First-principles data

* orthorhombic ordered Al0.5In0.5P0.25As0.25Sb0.5 (No. 42): PET-OMat-S (machine-learned potential) mean atomic volume 28.8 Å^3/atom
* KNa2As (Fm-3m): DFT (LDA) mean atomic volume 23.1 Å^3/atom